Within r²SCAN, TaVO$_4$ (No. 22) (remark: not the ground state) is found to have a mean atomic volume of 12 Å³ per atom.